r²SCAN+rVV10 run on tetragonal LaMgPb [I4/mmm] finished: formation energy = -0.62 eV atom⁻¹
r²SCAN+rVV10 run on trigonal CaCd2As2 [P-3m1] finished: volumetric mass density = 5.78 g/cm3, formation energy with respect to competing phases = -87 meV/atom, cohesive energy (E_coh) = 2.94 eV atom⁻¹; vs experiment: density = 5.74 g/cm³ (CaAl2Si2 type, X-ray density, X-ray diffraction)
r²SCAN+rVV10 run on tetragonal CaSnS2 [I41/amd] finished: formation energy with respect to competing phases = 64 meV/atom
r²SCAN+D4 run on HBO2 [Cc] finished: magnetization M = 0.00 μB per atom
DFT (r2SCAN) run on rhombohedral KScO2 [R-3m] finished: V/N = 13.7 Å^3/atom
r²SCAN+rVV10 run on orthorhombic LiBe2F5 [Ccc2] finished: volumetric mass density = 2.11 g/cm3, formation energy with respect to competing phases = 27 meV/atom, cohesive energy (E_coh) = 5.16 eV atom⁻¹
r²SCAN+rVV10 run on triclinic Bi(BF4)F2 [P1] finished: formation energy = -2.85 eV atom⁻¹
DFT (r2SCAN) run on orthorhombic Sc2Ir [Pnma] finished: spin polarization of the current (negative for minority spin) = 0.0 %, lowest Drude plasma frequency in any crystal direction = 2.16 eV, largest principal plasma frequency = 2.55 eV, electron mean free path–resistivity product λρ_0 = 17.7 10⁻¹⁶ Ω m², resistivity × electron MFP, best axis = 15.6 10⁻¹⁶ Ω m², (ρλ)_max (worst axis) = 19.9 10⁻¹⁶ Ω m²
hybrid DFT (HSE06) run on YTiNbO6 [Cm] finished: calculated minimum direct band gap = 5.09 eV
optB86b-vdW run on PbHSeBr [C2/m] finished: calculated bandgap = 1.60 eV
DFT (r2SCAN) run on Tc4O11F6 [P-1] finished: V/N = 13.7 Å^3/atom
a learned potential, Reuss's bound at 300 K, on a structure that the potential relaxed and DFT didn't run on LuCd2 [P6/mmm] finished: MLIP-predicted bulk modulus (Reuss average) at 300 K = 63.6 GPa
DFT (r2SCAN) run on hexagonal Pd3SnPo [P-6m2] finished: solar absorptance αs (flat surface) = 38 %, LSPR quality factor −ε′/ε″ (λ = 633 nm) = 0.56, 633 nm reflectivity = 64 %, daylight transmittance at a film thickness of 10 nm = 31 %
hybrid DFT (HSE06) run on orthorhombic SrCaZnBiAs [Ima2] finished: formation energy = -0.87 eV atom⁻¹
DFT (r2SCAN) run on triclinic Ti2O3(C2O4) [P-1] finished: optical dielectric constant = 4.61
hybrid DFT (HSE06) run on Cs2RbBiF6 [Fm-3m] finished: calculated minimum direct band gap = 6.29 eV
DFT (r2SCAN) run on NiIrBe3 [I4mm] finished: V/N = 9.6 Å^3/atom
rev-vdW-DF2 run on trigonal Ta2MoS6 [P3m1] finished: V/N = 18.8 Å^3/atom
DFT (r2SCAN) run on orthorhombic Y2B3C2 [Cmmm] finished: magnetization M = 0.00 μB per atom
DFT (r2SCAN) run on orthorhombic LuAlSnO5 [Pbam] finished: electron density-of-states effective mass = 0.35 m₀, smallest principal value of the conduction-band effective mass tensor = 0.34 m₀, electron effective mass in the heaviest direction = 0.38 m₀, energy of the next band above the CBM at the same k-point, relative to the CBM = 1.41 eV, DOS effective mass md* for holes = 10.49 m₀, mh* along the lightest direction = 1.42 m₀
DFT (r2SCAN) run on PrYO2Te [P4/nmm] finished: volumetric mass density = 6.29 g/cm3, formation energy with respect to competing phases = 12 meV/atom
DFT (r2SCAN) run on SrCa2Mg6N6 [P-31m] finished: formation energy = -0.93 eV atom⁻¹
r²SCAN+rVV10 run on cubic Ti3SnC [Pm-3m] finished: V/N = 15.0 Å^3/atom
an independent-particle absorption spectrum (r²SCAN, shifted to HSE06's gap) run on tetragonal KGa3 [I-4m2], gap: HSE06, wavelength: 1550, thickness: 500 (remark: on HSE06's gap) finished: n(1550 nm) = 5.89, birefringence at a wavelength of 1550 nm = 1.126
DFT-PBE run on γ′-tetrairon nitride [Pm-3m] finished: formation energy = -0.03 eV atom⁻¹; vs experiment: formation enthalpy = -2.55 kcal/mol (298 K)
a learned potential, harmonic, on a structure that the potential relaxed and DFT didn't run on orthorhombic Cs3Li2AuI6 [Cmc21] finished: lowest zone-center optical phonon frequency (MLIP, imaginary shown as negative) = 18 cm⁻¹, highest zone-centre mode wavenumber from an ML force field neglecting LO/TO splitting = 359 cm⁻¹, lowest vibrational wavenumber among modes that double the unit cell (machine-learned force field, negative when imaginary) = 14 cm⁻¹, most negative phonon frequency (MLIP, 0 if no imaginary modes) = 0 cm⁻¹, highest phonon wavenumber calculated with a machine-learning force field = 362 cm⁻¹, average phonon frequency from a machine-learning interatomic potential = 98 cm⁻¹
DFT (r2SCAN) run on tetragonal NaTlS2 [I41/amd] finished: V/N = 22.7 Å^3/atom
r²SCAN+rVV10, at 0 K, by one route run on alpha-PbO2-type calcium chloride finished: spontaneous polarization = 0.0 μC/cm2
DFT (r2SCAN) run on orthorhombic SrUON2 [Imma] finished: V/N = 15.2 Å^3/atom
DFT-PBEsol run on LiZnAl6 [Fm-3m] finished: formation energy = -0.03 eV atom⁻¹
DFT (r2SCAN) run on Na2PdS2 [Cmc21] finished: volumetric mass density = 3.61 g/cm3, formation energy with respect to competing phases = -25 meV/atom, cohesive energy (E_coh) = 3.43 eV atom⁻¹
DFT (r2SCAN) run on rhombohedral Pb2HoSbO6 [R-3], nonmagnetic calculation finished: formation energy = -2.08 eV atom⁻¹